First-principles data

Compound	Space group	Functional	Result
Mn2 O6 Sn1 Zn1	R3	r2SCAN+U	magnetisation 0.86 T
As2 Br9 K3	P-3m1	HSE06	calculated least direct gap 2.41 eV; calculated band gap with spin-orbit coupling 2.37 eV